Simulation summary

When the reaction HfCp(NMe2)3 → Hf(C5H5)(NMe2)2* + NMe2* (HfCp(NMe2)3 = (cyclopentadienyl)tris(dimethylamido)hafnium) on hydroxylated monoclinic HfO2(-111), with 2.3 terminal OH and 2.3 bridging OH per nm² (1.31 nm² cell, gas at 10 Pa) is calculated with transition-state theory on r2SCAN+rVV10 (remark: this method missed its lab check on sticking probabilities; the product can fall back, so it assumes a further step that takes 1 s; with estimated vibrations), the log10(net TOF / s⁻¹) at 150 °C, without competing reactions is 4.1, the log10(net TOF / s⁻¹) at 250 °C, without competing reactions is 3.4, the log10(net TOF / s⁻¹) at 350 °C, without competing reactions is 0.6 and the log10(net TOF / s⁻¹) at 450 °C, without competing reactions is -1.9.